{"formula": "Rh2Sn3", "sg": "P63/mmc", "xc": "r²SCAN", "V/N [Å^3/atom]": 20}
{"formula": "Pd6S", "sg": "P4/mmm", "xc": "r²SCAN", "magnetic moment per atom [μ_B/atom]": 0.0}
{"formula": "Ca-Au-Bi compound Ca3Au2Bi2", "sg": "Cmmm", "case": "(061)-oriented surface", "xc": "r²SCAN", "work function Φ [eV]": 3.5}
{"formula": "Ca2LuNbO6", "sg": "P21/c", "case": "(010) surface", "xc": "r²SCAN", "surface energy per unit area [J/m2]": 1.3}